DFT results

bare molybdenum(110), inhibitor layer of C6H6 (bound by C6H6 → C6H5* + ½ H2), surface cell area 1.54 nm² / r²SCAN+rVV10 (remark: this method missed its lab check on layers' densities and losses) / differential adsorption reaction energy per molecule, 0 → 0.7 molecules/nm² (negative = exothermic): -1.99 eV / differential adsorption reaction energy per molecule, 0.7 → 1.3 molecules/nm² (negative = exothermic): -2.02 eV / differential adsorption reaction energy per molecule, 1.3 → 2 molecules/nm² (negative = exothermic): -1.69 eV / differential adsorption reaction energy per molecule, 2 → 2.6 molecules/nm² (negative = exothermic): -1.66 eV / differential adsorption reaction energy per molecule, 2.6 → 3.3 molecules/nm² (negative = exothermic): 1.02 eV